compound; symmetry; case; functional; quadrupolar coupling constant CQ of ¹¹⁵In [MHz]; quadrupolar asymmetry parameter ηQ; site spin magnetisation (Voronoi-cell integration) [electrons]; l = 0 projected spin population in the atom's PAW sphere [electrons]; atomic p spin population ρp (PAW sphere) [electrons]
bixbyite In2O3; Ia-3; Ga on In's site next to interstitial F, charge 0, spin 1/2, on the In site with 6 O at a mean 2.18 Å, about C1 symmetry, nucleus: In with 6 O at 2.13 to 2.24 Å, 3.47 Å from the atom with the most spin; hybrid DFT (HSE06); -112; 0.88; -0.002; -0.001; -0.001